First-principles data

At the PBEsol+SOC level, the (110) surface of MgSc2Ir (space group Fm-3m) (11.7 Å film) shows a work function of 3.96 eV.

According to DFT (r2SCAN), the (100) surface of TaCo5 (space group Cmmm) (5.3 Å film) has a work function of 4.45 eV.

At the hybrid DFT (HSE06) level, the (010) surface of Pd13Sn2 (space group P-1) (11.9 Å film) shows a work function of 4.78 eV.

At the DFT (r2SCAN) level, the ordered Ba2As0.5P0.5 (101) surface (space group P4/mmm) (d_slab = 4.4 Å) shows a work function of 2.08 eV.

According to DFT (PBEsol), the BaIrPtGa2 (100) surface (space group P4/nmm) (d_slab = 4.4 Å) has a work function of 3.16 eV.

According to r²SCAN+rVV10, the TiMo2Al (110) surface (space group F-43m) (d_slab = 6.6 Å) has a work function of 4.55 eV.

At the HLE17 level, a film with its surfaces parallel to the (001) planes of ScIrAl2 (thickness: approx. 14 Å, indexing: ordered cell, substitution: Tl for outermost Al) shows a work function of 4.43 eV.

At the DFT (PBEsol) level, the (010) surface of In3AsS2 (space group Immm) (11.1 Å film) shows a work function of 3.99 eV.

At the r²SCAN+D3(BJ)-ATM level, the ScRhPtIn (100) surface (space group I-4m2) (d_slab = 8.5 Å) shows a work function of 4.01 eV.

According to hybrid DFT (HSE06), the (010) surface of V5Ru6Zn (space group Cmmm) (12.6 Å film) has a work function of 4.98 eV.

At the MGGAC level, the Pd2Te3 (10-11) surface (space group R-3c) (d_slab = 8.6 Å) shows a work function of 5.16 eV.

At the EV93 level, the CeRh2Ge2 (100) surface (space group I4/mmm) (d_slab = 4.1 Å) shows a work function of 3.63 eV.